Calculated properties

With r2SCAN+rVV10, we obtain for Sc-doped, O-deficient tetragonal ZrO$_{2}$ (P42/nmc) with Sc on 6.25% of cation sites and compensating vacancies on 1.56% of O sites (coherent with the (111) plane of the polar phase at +1% biaxial strain, in its own most stable orientation, one SQS supercell (Zr$_{30}$Sc$_{2}$O$_{63}$)) (remark: this method missed its lab check) a mean static permittivity (at fixed strain) of 48.4, a static permittivity normal to the film (at fixed strain, with its fourfold axis at about 55° to the film's normal) of 35.0, a lowest principal static permittivity (at fixed strain) of 19.2, a middle principal static permittivity (at fixed strain) of 46.0 and a highest principal static permittivity (at fixed strain) of 80.1. Calculations on polar orthorhombic (Pca21) Hf0.5Zr0.5O2 ((111) film at +3% biaxial strain, one quasi-random Hf16Zr16O64 cell) with DFT (PBEsol) (remark: not checked against measurements) yield a mean static permittivity (at fixed strain) of 29.4, a static permittivity normal to the film (at fixed strain) of 27.2, a mean optical permittivity of 5.31, a static permittivity along the long axis a (at fixed strain) of 23.0, a static permittivity along b (at fixed strain) of 32.4 and a static permittivity along the polar axis c (at fixed strain) of 32.7. With DFT (r2SCAN), we obtain for Ca-doped monoclinic Hf$_{0.5}$Zr$_{0.5}$O$_{2}$ (P21/c) with Ca on 3.12% of cation sites and charge-compensating vacancies on 1.56% of O sites (coherent with the (111) plane of the polar phase at +3% biaxial strain, in its own most stable orientation, one SQS supercell (Zr$_{16}$Hf$_{15}$CaO$_{63}$)) (remark: not checked against measurements) a mean static permittivity (at fixed strain) of 20.1, a static permittivity normal to the film (at fixed strain, with its long axis at about 55° to the film's normal, its twofold axis at about 55° to the film's normal and the normal within its obtuse angle) of 20.6, a mean optical permittivity of 4.76, a lowest principal static permittivity (at fixed strain) of 16.4, a middle principal static permittivity (at fixed strain) of 21.1 and a highest principal static permittivity (at fixed strain) of 22.8. Calculations on polar orthorhombic (Pca21) ZrO2 with Y on 6.25% of the cation sites, Ce on 3.12% of the cation sites and compensating vacancies on 1.56% of the O sites (stress-free, one quasi-random Zr29Y2CeO63 cell) with DFT (LDA) yield a mean static permittivity (at fixed strain) of 26.1, a static permittivity along the long axis a (at fixed strain) of 21.9, a static permittivity along b (at fixed strain) of 27.0 and a static permittivity along the polar axis c (at fixed strain) of 29.3. With r2SCAN+rVV10 with PBEsol's Born charges and ε∞, we obtain for the 8-formula-unit BaTiO$_{3}$ perovskite supercell with 4 Hf substituted for Ti (one quasi-random cell, stress-free, space group Cc, pseudocubic axes a ≤ b ≤ c, single domain at 0 K and fixed strain) (remark: this method missed its lab check; the cell is polar, so this may be a frozen ferroelectric's response) a mean static permittivity of 50.0, a static permittivity along a of 48.8, a static permittivity along b of 50.6 and a static permittivity along c of 50.6. Calculations on In/Ta co-doped tetragonal ZrO$_{2}$ (P42/nmc) with 12.5% In and 12.5% Ta on the cation sites (fully relaxed Zr$_{24}$In$_{4}$Ta$_{4}$O$_{64}$ supercell, one special quasi-random structure) with DFT (PBEsol) (remark: the same calculation in r2SCAN+rVV10 missed its lab check) yield a mean static permittivity (at fixed strain) of 58.8, a lowest principal static permittivity (at fixed strain) of 20.3, a middle principal static permittivity (at fixed strain) of 65.6 and a highest principal static permittivity (at fixed strain) of 90.5. Calculations on polar orthorhombic (Pca21) ZrO2 with Al on 12.5% of the cation sites and compensating vacancies on 3.12% of the O sites, with the dopants filling adjacent cation planes in turn, normal to the polar phase's a axis (stress-free, Zr28Al4O62 cell) with hybrid DFT (HSE06) (remark: the polar phase is strongly distorted; the cell is held, and may deform if free; linear only in small fields) yield a mean static permittivity (at fixed strain) of 39.9, a static permittivity along the long axis a (at fixed strain) of 20.4, a static permittivity along b (at fixed strain) of 31.0 and a static permittivity along the polar axis c (at fixed strain) of 68.4. With DFT (PBEsol), we obtain for the noncentrosymmetric orthorhombic Pca2₁ polymorph of HfO$_{2}$ (-3% biaxial strain in the (011) plane of the film) (remark: not checked against measurements) a mean static permittivity (at fixed strain) of 21.1, a static permittivity normal to the film (at fixed strain) of 23.1, a mean optical permittivity of 5.16, a static permittivity along the long axis a (at fixed strain) of 18.1, a static permittivity along b (at fixed strain) of 23.6 and a static permittivity along the polar axis c (at fixed strain) of 21.7. Calculations on TiO$_{2}$ in the rutile structure with Ga on 1 of the Ti sites and H on 1 of the interstitial sites in 8 formula units (configuration: lowest energy found, geometry: stress-free, space group: P1, axes: ideal rutile with a ≤ b, single domain, 0 K, fixed strain) with DFT (LDA) (remark: the same calculation in r2SCAN+rVV10 missed its lab check; undoped rutile TiO2 comes out much too soft) yield a mean static permittivity of 114, a static permittivity along a of 95.7, a static permittivity along b of 116 and a static permittivity along c of 130. With hybrid DFT (HSE06), we obtain for Ga- and F-doped o-ZrO$_{2}$ (Pca2₁), Ga on 3.12% of cation sites and F on 1.56% of anion sites (fully relaxed Zr$_{31}$GaO$_{63}$F supercell, one special quasi-random structure) a mean static permittivity (at fixed strain) of 24.7, a static permittivity along the long axis a (at fixed strain) of 20.8, a static permittivity along b (at fixed strain) of 26.5 and a static permittivity along the polar axis c (at fixed strain) of 26.9. Calculations on the monoclinic (P21/c) phase of ZrO$_{2}$ doped with Si at 6.25% of cation sites in a planar arrangement filling adjacent cation layers in sequence, perpendicular to the polar phase's c axis (no external stress, supercell composition Zr$_{30}$Si$_{2}$O$_{64}$) with hybrid DFT (HSE06) yield a mean static permittivity (at fixed strain) of 18.6, a lowest principal static permittivity (at fixed strain) of 16.0, a middle principal static permittivity (at fixed strain) of 18.6 and a highest principal static permittivity (at fixed strain) of 21.2. Calculations on Y-doped monoclinic Hf$_{0.5}$Zr$_{0.5}$O$_{2}$ (P21/c) with Y on 6.25% of cation sites and charge-compensating vacancies on 1.56% of O sites (coherent with the (111) plane of the polar phase at +3% biaxial strain, in its own most stable orientation, one SQS supercell (Hf$_{15}$Zr$_{15}$Y$_{2}$O$_{63}$)) with DFT (r2SCAN) (remark: not checked against measurements) yield a mean static permittivity (at fixed strain) of 19.9, a static permittivity normal to the film (at fixed strain, with its long axis at about 55° to the film's normal, its twofold axis at about 55° to the film's normal and the normal within its obtuse angle) of 19.8, a mean optical permittivity of 4.72, a lowest principal static permittivity (at fixed strain) of 16.5, a middle principal static permittivity (at fixed strain) of 20.6 and a highest principal static permittivity (at fixed strain) of 22.4. Calculations on rock-salt MgO with 8 Be for Mg in 16 formula units (lowest arrangement found, stress-free, space group P1, pseudocubic axes a ≤ b ≤ c, single domain at 0 K and fixed strain) with r2SCAN+rVV10 with PBEsol's Born charges and ε∞ (remark: this method missed its lab check; the rock-salt cell is probably only metastable; the rock-salt cell is far from its ideal form; r2SCAN+rVV10 misses the rise in permittivity seen in real (Be,Mg)O films) yield a mean static permittivity of 10.1, a static permittivity along a of 11.4, a static permittivity along b of 9.47 and a static permittivity along c of 9.47. Calculations on Ba-doped, O-deficient tetragonal Hf$_{0.5}$Zr$_{0.5}$O$_{2}$ (P42/nmc) with Ba on 3.12% of cation sites and compensating vacancies on 1.56% of O sites (coherent with the (001) plane of the polar phase at -1% biaxial strain, in its own most stable orientation, one SQS supercell (Zr$_{16}$Hf$_{15}$BaO$_{63}$)) with DFT (r2SCAN) (remark: the same calculation in r2SCAN+rVV10 missed its lab check; the tetragonal cell is distorted, and is tetragonal only on average) yield a mean static permittivity (at fixed strain) of 32.3, a static permittivity normal to the film (at fixed strain, with its fourfold axis in the film's plane) of 30.4, a lowest principal static permittivity (at fixed strain) of 30.1, a middle principal static permittivity (at fixed strain) of 31.5 and a highest principal static permittivity (at fixed strain) of 35.3. Calculations on monoclinic (P21/c) Hf0.5Zr0.5O2 with uncompensated vacancies on 3.12% of the O sites (clamped to the polar phase's (111) plane at 0% biaxial strain, in its own lowest orientation, one quasi-random Hf16Zr16O62 cell) with DFT (r2SCAN) (remark: not checked against measurements; the monoclinic phase is strongly distorted) yield a mean static permittivity (at fixed strain) of 26.3, a static permittivity normal to the film (at fixed strain, with its long axis at about 55° to the film's normal, its twofold axis at about 55° to the film's normal and the normal within its acute angle) of 21.8, a mean optical permittivity of 5.08, a lowest principal static permittivity (at fixed strain) of 16.6, a middle principal static permittivity (at fixed strain) of 24.2 and a highest principal static permittivity (at fixed strain) of 38.1. Calculations on Y-substituted polar orthorhombic ZrO$_{2}$ with Y on 6.25% of cation sites, having compensating vacancies on 1.56% and uncompensated vacancies on 3.12% of its O sites (fully relaxed Zr$_{30}$Y$_{2}$O$_{61}$ supercell, one special quasi-random structure) with r2SCAN+rVV10 (remark: not checked against measurements) yield a mean static permittivity (at fixed strain) of 25.7, a mean optical permittivity of 5.39, a static permittivity along the long axis a (at fixed strain) of 21.8, a static permittivity along b (at fixed strain) of 26.7 and a static permittivity along the polar axis c (at fixed strain) of 28.5. Calculations on monoclinic P21/c Hf$_{0.5}$Zr$_{0.5}$O$_{2}$ co-doped with Y (6.25%) and Ta (6.25%) on the cation sublattice (coherent with the (001) plane of the polar phase at -2% biaxial strain, in its own most stable orientation, one SQS supercell (Hf$_{14}$Zr$_{14}$Y$_{2}$Ta$_{2}$O$_{64}$)) with DFT (PBEsol) (remark: not checked against measurements) yield a mean static permittivity (at fixed strain) of 18.8, a static permittivity normal to the film (at fixed strain, with its long axis along the film's normal and its twofold axis in the film's plane) of 15.9, a mean optical permittivity of 5.18, a lowest principal static permittivity (at fixed strain) of 15.6, a middle principal static permittivity (at fixed strain) of 19.9 and a highest principal static permittivity (at fixed strain) of 20.9. Calculations on tetragonal (P42/nmc) ZrO2 with Sr on 6.25% of the cation sites and Mo on 6.25% of the cation sites (stress-free, one quasi-random Zr28Sr2Mo2O64 cell) with DFT (LDA) (remark: the same calculation in r2SCAN+rVV10 missed its lab check) yield a mean static permittivity (at fixed strain) of 39.1, a lowest principal static permittivity (at fixed strain) of 30.1, a middle principal static permittivity (at fixed strain) of 34.9 and a highest principal static permittivity (at fixed strain) of 52.2. With DFT (LDA), we obtain for a (111) SrTiO$_{3}$/SrSnO$_{3}$ perovskite SL (2 and 2 cation planes in turn, stress-free, space group Pc, pseudocubic axes a ≤ b ≤ c, single domain at 0 K and fixed strain) (remark: the same calculation in r2SCAN+rVV10 missed its lab check; omits the quantum motion that keeps real SrTiO3 non-polar) a mean static permittivity of 47.2, a static permittivity normal to the layers of 31.7, a static permittivity along a of 45.7, a static permittivity along b of 47.9 and a static permittivity along c of 47.9. With DFT (PBEsol), we obtain for monoclinic P21/c ZrO$_{2}$ co-doped with Ca (3.12%) and Mo (3.12%) on the cation sublattice (fully relaxed Zr$_{30}$CaMoO$_{64}$ supercell, one special quasi-random structure) a mean static permittivity (at fixed strain) of 21.5, a lowest principal static permittivity (at fixed strain) of 17.4, a middle principal static permittivity (at fixed strain) of 22.5 and a highest principal static permittivity (at fixed strain) of 24.5. Calculations on the noncentrosymmetric orthorhombic Pca2₁ polymorph of ZrO$_{2}$ (0% biaxial strain in the (011) plane of the film) with r2SCAN+rVV10 (remark: not checked against measurements) yield a mean static permittivity (at fixed strain) of 25.0, a static permittivity normal to the film (at fixed strain) of 26.8, a mean optical permittivity of 5.06, a static permittivity along the long axis a (at fixed strain) of 21.4, a static permittivity along b (at fixed strain) of 26.9 and a static permittivity along the polar axis c (at fixed strain) of 26.7. Calculations on Hf$_{0.5}$Zr$_{0.5}$O$_{2}$ in the monoclinic P21/c phase with cation-site fractions of 6.25% Y and 6.25% Ga and a compensating O-site vacancy fraction of 3.12% (fully relaxed Hf$_{14}$Zr$_{14}$Y$_{2}$Ga$_{2}$O$_{62}$ supercell, one special quasi-random structure) with r2SCAN+rVV10 yield a mean static permittivity (at fixed strain) of 19.0, a lowest principal static permittivity (at fixed strain) of 15.9, a middle principal static permittivity (at fixed strain) of 20.4 and a highest principal static permittivity (at fixed strain) of 20.8. With hybrid DFT (HSE06), we obtain for Pca21-phase HfO$_{2}$ with silicon on 3.12% of its cation sites and charge-uncompensated vacancies on 1.56% of its O sites (fully relaxed Hf$_{31}$SiO$_{63}$ supercell, one special quasi-random structure) (remark: not checked against measurements) a mean static permittivity (at fixed strain) of 21.6, a mean optical permittivity of 4.52, a static permittivity along the long axis a (at fixed strain) of 18.7, a static permittivity along b (at fixed strain) of 24.0 and a static permittivity along the polar axis c (at fixed strain) of 22.0. Calculations on ZrO$_{2}$ (polar orthorhombic Pca2₁) doped with In on 6.25% of the cation sublattice and charge-balanced by vacancies on 1.56% of O sites ((111) film, in-plane biaxial strain +2%, a single quasi-random Zr$_{30}$In$_{2}$O$_{63}$ configuration) with DFT (r2SCAN) (remark: not checked against measurements) yield a mean static permittivity (at fixed strain) of 29.2, a static permittivity normal to the film (at fixed strain) of 27.9, a mean optical permittivity of 4.96, a static permittivity along the long axis a (at fixed strain) of 22.2, a static permittivity along b (at fixed strain) of 30.7 and a static permittivity along the polar axis c (at fixed strain) of 34.8. Calculations on Al/Ta co-doped tetragonal ZrO$_{2}$ (P42/nmc) with 6.25% Al and 6.25% Ta on the cation sites (fully relaxed Zr$_{28}$Al$_{2}$Ta$_{2}$O$_{64}$ supercell, one special quasi-random structure) with DFT (r2SCAN) (remark: the same calculation in r2SCAN+rVV10 missed its lab check; the tetragonal cell is distorted, and is tetragonal only on average; the cell is held, and may deform if free; functionals disagree widely) yield a mean static permittivity (at fixed strain) of 87.7, a lowest principal static permittivity (at fixed strain) of 18.1, a middle principal static permittivity (at fixed strain) of 46.0 and a highest principal static permittivity (at fixed strain) of 199.0. Calculations on Hf$_{0.5}$Zr$_{0.5}$O$_{2}$ (polar orthorhombic Pca2₁) doped with Ba on 6.25% of the cation sublattice and charge-balanced by vacancies on 3.12% of O sites ((111) film, in-plane biaxial strain +2%, a single quasi-random Hf$_{15}$Zr$_{15}$Ba$_{2}$O$_{62}$ configuration) with DFT (r2SCAN) (remark: not checked against measurements; the polar phase is strongly distorted) yield a mean static permittivity (at fixed strain) of 33.0, a static permittivity normal to the film (at fixed strain) of 31.4, a mean optical permittivity of 4.78, a static permittivity along the long axis a (at fixed strain) of 23.5, a static permittivity along b (at fixed strain) of 30.4 and a static permittivity along the polar axis c (at fixed strain) of 45.0. With DFT (PBEsol), we obtain for Ruddlesden-Popper Sr$_{2}$TiO$_{4}$ in which La occupies 2 of the Sr sites and Al occupies 2 of the Ti sites in each 4-formula-unit cell (lowest arrangement found, stress-free, space group Pmma, the ideal Ruddlesden-Popper cell's axes a ≤ b, single domain at 0 K and fixed strain) (remark: the same calculation in r2SCAN+rVV10 missed its lab check) a mean static permittivity of 29.5, a static permittivity along a of 34.1, a static permittivity along b of 34.1 and a static permittivity along c of 20.4. Calculations on Gd-doped monoclinic HfO$_{2}$ (P21/c) with Gd on 6.25% of cation sites and charge-compensating vacancies on 1.56% of O sites (fully relaxed Hf$_{30}$Gd$_{2}$O$_{63}$ supercell, one special quasi-random structure) with r2SCAN+rVV10 yield a mean static permittivity (at fixed strain) of 17.1, a lowest principal static permittivity (at fixed strain) of 14.4, a middle principal static permittivity (at fixed strain) of 17.7 and a highest principal static permittivity (at fixed strain) of 19.3. Calculations on HfO$_{2}$ (polar orthorhombic Pca2₁) doped with Gd on 12.5% of the cation sublattice and charge-balanced by vacancies on 3.12% of O sites ((001) film, in-plane biaxial strain 0%, a single quasi-random Hf$_{28}$Gd$_{4}$O$_{62}$ configuration) with DFT (LDA) (remark: not checked against measurements) yield a mean static permittivity (at fixed strain) of 22.4, a static permittivity normal to the film (at fixed strain) of 24.4, a mean optical permittivity of 5.03, a static permittivity along the long axis a (at fixed strain) of 19.8, a static permittivity along b (at fixed strain) of 23.1 and a static permittivity along the polar axis c (at fixed strain) of 24.4. Calculations on La-doped monoclinic Hf$_{0.5}$Zr$_{0.5}$O$_{2}$ (P21/c) with La on 6.25% of cation sites and charge-compensating vacancies on 1.56% of O sites (coherent with the (111) plane of the polar phase at +3% biaxial strain, in its own most stable orientation, one SQS supercell (Hf$_{15}$Zr$_{15}$La$_{2}$O$_{63}$)) with DFT (PBEsol) (remark: not checked against measurements) yield a mean static permittivity (at fixed strain) of 21.7, a static permittivity normal to the film (at fixed strain, with its long axis at about 55° to the film's normal, its twofold axis at about 55° to the film's normal and the normal within its obtuse angle) of 21.4, a mean optical permittivity of 5.23, a lowest principal static permittivity (at fixed strain) of 18.0, a middle principal static permittivity (at fixed strain) of 22.2 and a highest principal static permittivity (at fixed strain) of 24.8. Calculations on Mg-doped monoclinic Hf$_{0.5}$Zr$_{0.5}$O$_{2}$ (P21/c) with Mg on 6.25% of cation sites and charge-compensating vacancies on 3.12% of O sites (coherent with the (001) plane of the polar phase at +2% biaxial strain, in its own most stable orientation, one SQS supercell (Hf$_{15}$Zr$_{15}$Mg$_{2}$O$_{62}$)) with DFT (r2SCAN) (remark: not checked against measurements) yield a mean static permittivity (at fixed strain) of 18.1, a static permittivity normal to the film (at fixed strain, with its long axis in the film's plane and its twofold axis in the film's plane) of 19.7, a mean optical permittivity of 4.55, a lowest principal static permittivity (at fixed strain) of 15.8, a middle principal static permittivity (at fixed strain) of 18.8 and a highest principal static permittivity (at fixed strain) of 19.7. Calculations on polar orthorhombic (Pca21) ZrO2 with Ni on 3.12% of the cation sites and compensating vacancies on 1.56% of the O sites (stress-free, one quasi-random Zr31NiO63 cell) with DFT (LDA) yield a mean static permittivity (at fixed strain) of 24.2, a static permittivity along the long axis a (at fixed strain) of 20.9, a static permittivity along b (at fixed strain) of 25.9 and a static permittivity along the polar axis c (at fixed strain) of 25.6.